compound  symmetry  system  functional  remark  result
beta-Ga2O3  C2/m  P on O's site, threefold (two tetrahedral Ga neighbors) O site, charge -1, P relaxed off the site, no free-carrier scattering, 1e20 defects/cm³, 300 K, relaxation-time approximation  HSE06 (partly with r2SCAN force constants) + T-matrix and Boltzmann transport  the same calculation in r2SCAN missed its lab check on dopants that give free carriers; the defect's scattering is probably a little low  phonon frequency at 50% cumulative lattice thermal conductivity 2.0 THz; phonon MFP at 50% thermal conductivity accumulation 70 nm
cubic NbC  Fm-3m  Co diffusion by exchange with a vacancy, occupying the Nb lattice site, associated with a missing Nb atom  PBEsol on r2SCAN geometries  the same calculation in r2SCAN missed its lab check; the ideal crystal is unstable in this method; a lower path may be missing  extrinsic diffusion activation energy (fixed vacancy concentration) 3.83 eV
gaseous SeHF  -  name: fluorohydridoselenium  ωB97M-V without VV10//ωB97X-D3(BJ)  -  dipole moment μ 1.88 D
amorphous Al2O3 between Pt(111) electrodes  -  Al atom (bonded to 6 O at 1.79 to 2.27 Å; 3.9 Å into the amorphous Al2O3 from the electrode's outer plane) in a stack  r2SCAN ΔSCF  atoms' shifts narrowly missed their lab check; one small model of the interface; the oxide's binding energies are probably too high  Al 2p core-electron binding energy (CEBE) from the Fermi level, with one-line calibration to experiment 73.94 eV
bcc Ta  -  monocrystalline with (110) top facet, current flow in the plane of that facet and normal to [1-11], zero surface specularity  r2SCAN + a Boltzmann size-effect model  -  resistivity at 295 K for a film thickness of 5 nm 18.1 uOhm cm; resistivity at 295 K for a film thickness of 10 nm 15.9 uOhm cm; resistivity at 295 K for a film thickness of 20 nm 14.9 uOhm cm
pristine Ru(0001)  -  C atom (bonded to 3 H and S) of intact adsorbed MeSO3H, θ = 0.99 nm⁻²  PBEsol ΔSCF on r2SCAN+rVV10 geometries  its lab check passed, but had no case like this; at best metastable, as a reacted form is lower; the hole is probably overscreened in this small cell; a charge-transfer final state, so the main line may lie higher  C 1s core-level binding energy (CLBE, Fermi-level reference, aligned to one measured peak) 286.78 eV
atomic O on the ferromagnetic Ni(111) surface  -  2.1 O/nm², most stable site  rev-vdW-DF2  -  largest atomic displacement in the host lattice 0.10 Å; host strain energy E_strain 0.11 eV
surface reaction CH3C(CH2)NC(CH3)NC(CH3)CH3* → CH3C(CH2)NC(CH3)NC(CH2)CH3* + H* on the Ni-terminated δ-Ni2Si(100) surface (axes b < a < c)  -  -  harmonic transition-state theory on rev-vdW-DF2  this method missed its lab check on barriers  200 °C forward rate constant, log10(k/s⁻¹) 9.8; 300 °C forward rate constant, log10(k/s⁻¹) 10.4; 400 °C forward rate constant, log10(k/s⁻¹) 10.8; log10(k_rev/s⁻¹) at 300 °C, per site at unit coverages 7.1; log10 γ at 300 °C, γ = reaction probability per gas-surface collision 0.0
Ti(OiPr)4 adsorbed on fluorinated wurtzite ZnO(10-10), with 11.9 F per nm²  -  0.50 intact molecules per nm²  ωB97M-V//r2SCAN+rVV10  not checked against measurements; the surface is metastable, as it has a lower form; a bond of the surface opens  ΔE_ads (negative means binding) -2.37 eV
amorphous In-Ga-Zn oxide (In:Ga:Zn = 1:3:2)  -  O atom (bonded to 1 In, 1 Ga and 1 Zn at 1.82 to 2.07 Å), defect-free, quenched sample 7  r2SCAN  such values missed their lab check; a learned potential made the glass; the sign means little, as η is near 1  electric quadrupole coupling constant C_Q of the O-17 nucleus 3.90 MHz; EFG asymmetry parameter η 0.90
AlHMe2 adsorbed on hydroxylated α-Al2O3(0001), with 15.3 bridging OH per nm²  -  0.73 intact molecules per nm²  r2SCAN+rVV10  -  distortion energy of the surface on adsorption 0.42 eV; deformation energy of the adsorbate 0.59 eV; ΔE_int of the deformed adsorbate and slab -2.90 eV; ΔEc,nl on adsorption (nonlocal dispersion term) -0.32 eV
freestanding Hf0.5Zr0.5O2 membrane with (110) faces and 8 cation layers, derived from the monoclinic P21/c polymorph  -  alternating Hf and Zr planes, 3 O per surface per 38 Å² cell replaced by 2 F each  r2SCAN+rVV10  not checked against measurements; the k-mesh can miss a band edge  electron affinity (EA) from the bulk conduction band minimum, higher-vacuum-level face 5.57 eV; bulk-referenced electron affinity (lower-vacuum-level side) 5.40 eV
MnCl2(10-14)  -  top Mn atom (originally bonded to 5 Cl) carrying 2 CH3 (the surface has 2 Cl fewer), 1.58 nm² cell  r2SCAN+rVV10  a state may be metastable  Bader partial charge on the manganese atom 1.29 e; summed ligand Bader charge -1.15 e; displacement of the Mn atom away from the surface 0.01 Å; shortest manganese–surface bond length 2.53 Å; number of bonds still linking the Mn atom to the surface 2
clean adatom-covered Si(111)-(2×2) surface  -  reaction BH3(g) → BH2* + H* (dissociative adsorption; BH2 goes to the Si rest atom and H to the Si adatom) at an adatom and the nearest rest atom (bare Si and bare Si), periodic surface cell, 1.54 nm²  rev-vdW-DF2//r2SCAN+rVV10  not checked against measurements  adsorption energy before reaction (negative if bound) -1.52 eV; reaction energy relative to the separated reactants -1.51 eV
Al  Fm-3m  Ti-N pair (Ti on Al's site and interstitial N), 108-site supercell, 4.34 Å apart, sharing 1 host neighbour, N beside 4 Al  r2SCAN  -  shortest nitrogen-aluminum distance 1.85 Å
amorphous InGaZnO4 generated with a cooling rate of 3 K/ps  -  O atom (bonded to 1 In and 3 Zn; 2.88 Å from the defect) at interstitial H (charge -1; as a hydroxyl; nearest metals Zn at 2.2 Å, In at 2.6 Å, Ga at 2.6 Å, In at 2.7 Å and In at 2.8 Å)  HSE06 on r2SCAN geometries  such values missed their lab check; a learned potential made the glass; metals trap two of the electrons, and in HSE06 such forms are almost never as stable as charge +1; includes a lasting rearrangement of the glass  electric quadrupole coupling constant C_Q of the O-17 nucleus 1.71 MHz